First-principles data

compound & space group & system & method & result \\
\hline
Ga2SiO5 & Pnnm & - & r2SCAN & ρ_calc 4.42 g cm⁻³; energy above the lowest-energy combination of other phases 19 meV/atom; cohesive energy (E_coh) 5.49 eV/atom \\
orthorhombic K2MgSiO4 & C222_1 & (110) slab & r2SCAN & VBM depth below vacuum 4.47 eV \\
rhombohedral Al2(CN2)3 & R-3c & - & HSE06 & Heyd–Scuseria–Ernzerhof (HSE06) bulk modulus B 112 GPa; shear modulus calculated with the HSE06 hybrid functional 59 GPa; Young's modulus E from the HSE06 hybrid functional 152 GPa \\
LiMn2Pd3 & P2/m & - & r2SCAN & formation enthalpy -0.50 eV/atom \\